[MVS] Pt2TiPdSiGe in P4mm: density of electronic states g(E) within roughly 0.4 eV on either side of the Fermi level = 0.621 states/eV per atom
[r2SCAN] CsNi2F6 in I41/amd, neutral fluorine vacancy defect, 36-atom cell: density of electronic states g(E) within roughly 0.4 eV on either side of the Fermi level = 0.253 states/eV per atom, spin polarization around the Fermi energy = 34.88 %, net μ_spin per cell = 13 μ_B, maximum local spin moment = 1.534 μ_B